crystal	space group	case	method	remark	result
InS	R3m	v_S, 3a site (0, 0, 0.5), most favorable growth conditions for the defect	r2SCAN+rVV10 with HSE06 band edges	-	energy of formation for net charge +2 with the electron chemical potential at the VBM 1.70 eV; energy of formation for net charge 0 with the electron chemical potential at the VBM 1.09 eV; energy of formation for net charge -1 with the electron chemical potential at the VBM 2.57 eV; energy of formation for net charge -2 with the electron chemical potential at the VBM 4.34 eV
Ga3Al2P3S3	Pmm2	Al_Ga, Wyckoff site 2h, x = 0.5, y = 0.17, z = 0.49, growth conditions giving the lowest defect formation energy	r2SCAN with HSE06 band edges	Its formation energy is below zero at every Fermi level, so either the crystal takes up this defect in bulk, or a competing phase that would limit it isn't listed	energy of formation for net charge 0 with the electron chemical potential at the VBM -0.14 eV